Computed values

- clean W(110) surface, inhibitor layer of butanethiol (bound by BuSH → C4H9* + S* + ½ H2), 1.48 nm² cell: r2SCAN+rVV10 (remark: this method missed its lab check on layers' densities and losses; the first product reacted further; this form may be reached only by further steps) reaction energy per added molecule (from 0 to 0.7 per nm²) -4.52 eV, reaction energy per added molecule (from 0.7 to 1.3 per nm²) -4.72 eV, reaction energy per added molecule (from 1.3 to 2 per nm²) -4.53 eV, reaction energy per added molecule (from 2 to 2.7 per nm²) -3.91 eV, reaction energy per added molecule (from 2.7 to 3.4 per nm²) -2.60 eV
- amorphous HfO2 surface with an OH density of 6.7 nm⁻², inhibitor layer of hexanethiol (bound by HexSH + OH* → C6H13S* + H2O), 1.19 nm² cell: ωB97M-V//r2SCAN+rVV10 (remark: r2SCAN+rVV10 missed its lab check on layers' densities and losses; one patch of a glass that a learned potential made) reaction energy per added molecule (from 0 to 0.8 per nm²) -0.45 eV, reaction energy per added molecule (from 0.8 to 1.7 per nm²) -0.42 eV, reaction energy per added molecule (from 1.7 to 2.5 per nm²) 0.02 eV, reaction energy per added molecule (from 2.5 to 3.3 per nm²) -0.09 eV
- amorphous Al2O3 surface with an OH density of 7.2 nm⁻², inhibitor layer of (dimethylamino)dimethyl(3,3,3-trifluoropropyl)silane (bound by SiMe2(C2H4CF3)(NMe2) + H* → SiC5H10F3* + C2H7N), 1.11 nm² cell: rev-vdW-DF2//r2SCAN+rVV10 (remark: r2SCAN+rVV10 missed its lab check on layers' densities and losses; one patch of a glass that a learned potential made; the slab has a lower form) reaction energy per added molecule (from 0 to 0.9 per nm²) -1.10 eV, reaction energy per added molecule (from 0.9 to 1.8 per nm²) -1.25 eV, reaction energy per added molecule (from 1.8 to 2.7 per nm²) -0.65 eV
- bare Mo(110), ordered monolayer of the carboxylic acid C9H18O2 (R-COOH → RCOO* + ½ H2, R = octyl): optB88-vdW on rev-vdW-DF2 geometries (remark: not checked against measurements; a small difference, which magnifies errors; at one density or more, a carboxylate has bent over, and binds through its carbon too) reaction energy per added molecule (on going from 3.58 to 4.09 per nm², negative if favourable) -2.8 eV, reaction energy per added molecule (on going from 4.09 to 4.77 per nm², negative if favourable) -3.2 eV
- clean Cu(111) surface, inhibitor layer of bis(dimethylamino)dimethylsilane (bound by SiMe2(NMe2)2 → SiC6H17N2* + ½ H2), 1.48 nm² cell: rev-vdW-DF2//r2SCAN+rVV10 (remark: r2SCAN+rVV10 missed its lab check on layers' densities and losses; the full layer is unfavourable at 200 °C and 100 Pa; this layer may not form) reaction energy per added molecule (from 1.3 to 2 per nm²) 0.37 eV, reaction energy per added molecule (from 2 to 2.7 per nm²) -0.03 eV
- β-Si3N4(0001) with 6.0 × 10¹⁴ cm⁻² OH and 6.0 × 10¹⁴ cm⁻² NH, inhibitor layer of bis(dimethylamino)dimethylsilane (bound by SiMe2(NMe2)2 + H* → SiC4H12N* + C2H7N), 1.50 nm² cell: ωB97M-V//r2SCAN+rVV10 (remark: r2SCAN+rVV10 missed its lab check on layers' densities and losses; the slab has a lower form) reaction energy per added molecule (from 0 to 0.7 per nm²) -1.27 eV, reaction energy per added molecule (from 0.7 to 1.3 per nm²) -1.24 eV, reaction energy per added molecule (from 1.3 to 2 per nm²) -1.29 eV, reaction energy per added molecule (from 2 to 2.7 per nm²) 0.09 eV
- amorphous SiO2 surface with an OH density of 4.1 nm⁻², inhibitor layer of hexanethiol (bound by HexSH + OH* → C6H13S* + H2O), 1.45 nm² cell: rev-vdW-DF2//r2SCAN+rVV10 (remark: r2SCAN+rVV10 missed its lab check on layers' densities and losses; one patch of a glass that a learned potential made; the full layer is unfavourable at 200 °C and 100 Pa; the slab has a lower form; this layer may not form) reaction energy per added molecule (from 2.8 to 3.4 per nm²) 0.33 eV, reaction energy per added molecule (from 3.4 to 4.1 per nm²) 0.94 eV
- bare Ru(0001), inhibitor layer of hexanethiol (bound by HexSH → C6H13S* + ½ H2), 1.57 nm² cell: RPBE//r2SCAN+rVV10 (remark: r2SCAN+rVV10 missed its lab check on layers' densities and losses) reaction energy per added molecule (from 0 to 0.6 per nm²) -1.26 eV, reaction energy per added molecule (from 0.6 to 1.3 per nm²) -1.18 eV, reaction energy per added molecule (from 1.3 to 1.9 per nm²) -1.17 eV, reaction energy per added molecule (from 1.9 to 2.5 per nm²) -0.63 eV, reaction energy per added molecule (from 2.5 to 3.2 per nm²) -1.16 eV, reaction energy per added molecule (from 3.2 to 3.8 per nm²) -1.73 eV
- native oxide of tungsten, modeled as amorphous WO3 with 4.1 OH per nm², inhibitor layer of ethanol (bound by EtOH + OH* → C2H5O* + H2O), 1.46 nm² cell: r2SCAN+rVV10 (remark: this method missed its lab check on layers' densities and losses; another form might fill its gaps; one patch of a glass that a learned potential made; this layer may not form) reaction energy per added molecule (from 2.7 to 3.4 per nm²) 0.00 eV, reaction energy per added molecule (from 3.4 to 4.1 per nm²) 0.23 eV
- bare rutile TiO2(110), ordered monolayer of the thiol C4H10S (R-SH → RS* + H*, R = butyl, H* on a surface anion): rev-vdW-DF2 (remark: not checked against measurements; sensitive to the slab's thickness; a small difference, which magnifies errors; at one density or more, not every molecule is bonded to the surface; at one density or more, protons moved, so the layer isn't quite the equation's product) reaction energy per added molecule (on going from 3.49 to 5.23 per nm², negative if favourable) -0.2 eV
- H-passivated Si(100)-2×1 with each dimer atom bonded to one H, inhibitor layer of 3-hexyne (bound by hexyne + H* → C6H11*), 1.18 nm² cell: r2SCAN+rVV10 (remark: this method missed its lab check on layers' densities and losses; this layer may not form) reaction energy per added molecule (from 0 to 0.8 per nm²) -2.11 eV, reaction energy per added molecule (from 0.8 to 1.7 per nm²) -2.22 eV, reaction energy per added molecule (from 1.7 to 2.5 per nm²) -2.22 eV, reaction energy per added molecule (from 2.5 to 3.4 per nm²) -1.89 eV, reaction energy per added molecule (from 3.4 to 4.2 per nm²) -0.45 eV